crystal & system & theory & remark & result \\
\hline
clean Mo(110) surface & reaction MoO2Cl2 → MoO2Cl* + Cl* at a full inhibitor layer of phenylphosphonic acid (bound by PhPO3H2 → PC6H6O3* + ½ H2; 2.0 per nm²), in-plane cell area 1.54 nm² & r²SCAN+rVV10 & an unconfirmed saddle; other bonds change too & q_Bader of the reacting Cl atom at the transition state -0.61 e \\
Cl(0.5 ML, fourfold hollow)/Cu(100) in a c(2×2) structure & reaction RuO4 → RuO3(Cl)* + O* (insertion of its Ru=O into the surface's bond to Cl, with what it took from the surface in brackets, in which further bonds part too), in-plane cell area 1.01 nm² & r²SCAN+rVV10 & the saddle may be that of another motion & q_Bader of the reacting Cl atom at the transition state -0.56 e; q_Bader of the reacting Ru atom at the transition state 2.12 e; q_Bader of the reacting O atom at the transition state -0.97 e \\